- Rh2As in Fm-3m: HSE12 (remark: without LO-TO splitting) highest phonon wavenumber at q = 0 (without LO–TO splitting) 253 cm^-1
- MgAg2GeS4 in P-42m: DFT (r2SCAN) G_Hill 17.45 GPa, Hill-averaged Young's modulus 47.80 GPa, elastic stiffness c11 74.28 GPa, elastic stiffness c12 55.54 GPa, elastic stiffness c13 52.57 GPa
- orthorhombic ZrMo5 in Cmmm, No. 65: DFT (r2SCAN) density 9.603 g/cc, mean nearest-neighbour distance 2.744 Å, unit-cell edge length a 4.515 Å, unit-cell parameter b 9.678 Å, lattice parameter c 4.519 Å, ⟨d⟩ from the Zr site to its 8 NNs 2.805 Å
- In2Ga3P2As3 in Imm2, +2% biaxial strain in the (001) plane, other dimensions held: hybrid DFT (HSE06) calculated smallest direct gap 0.854 eV, E_strained − E_unstrained 9.119 meV/atom, average in-plane stress (σ_xx + σ_yy)/2 (tensile > 0) 2.913 GPa
- tetragonal GeSi2 in I-4m2, No. 119: PET-OMAD-S (machine-learned potential) elastic stiffness c44 59.40 GPa, isotropic Poisson ratio (VRH) 0.254, Vickers hardness (empirical model) 7.167 GPa, isotropic aggregate V_P 6.477 km s⁻¹, v_t (polycrystal) 3.721 km s⁻¹, Debye temperature from elastic wave velocities 447.4 K
- cubic Hf3SnO8 in P-43m, No. 215: DFT (r2SCAN) E_form -3.3 eV/atom
- tetragonal Au2In2SnSb in P-4m2, No. 115: DFT (r2SCAN) electronic DOS in a window of about ±0.2 eV centered on the Fermi energy 0.377 states/eV per atom, isotropically averaged Drude plasma energy 6.096 eV, in-plane Drude plasma frequency 6.081 eV, Drude plasma frequency for light polarized along c 6.125 eV, orientation-averaged ρλ product 13.42 10⁻¹⁶ Ω m², basal-plane ρλ 13.46 10⁻¹⁶ Ω m²
- rhombohedral Al4P2AsSb in R3m, No. 160, at 2 GPa: DFT (r2SCAN) frequency of the lowest Γ-point optical mode (negative values denote imaginary frequencies) 53.23 cm^-1, average lattice thermal conductivity at room temperature 32.67 W m-1 K-1, κ_ph(300 K) perpendicular to the c axis 41.36 W m-1 K-1, average κ_L at room temperature (isotopically pure) 32.94 W m-1 K-1